Calculated properties

DFT (r2SCAN) predicts that an O atom (bonded to 3 In and 1 Ga; 3.94 Å from the defect) at an O vacancy holding one H (charge -1; as H on metal; the missing O was bonded to 2 In and 1 Ga; nearest metals Ga at 1.6 Å, In at 1.9 Å, In at 2.4 Å, In at 3.1 Å and Ga at 3.1 Å) in amorphous In-Ga oxide (In:Ga = 2:1) (remark: not checked against measurements; a learned potential made the glass; metals trap two of the electrons, and in HSE06 such forms are almost never as stable as charge +1; without the cell's charged background, about 0.2 eV higher per unit of positive charge; with the core hole its sign may differ) has an initial-state contribution to the O 1s binding energy shift from the average over O atoms in the defect-free film of -0.02 eV and a ΔE$_{B}$(O 1s, initial state) with respect to the same site in the defect-free cell of 0.01 eV.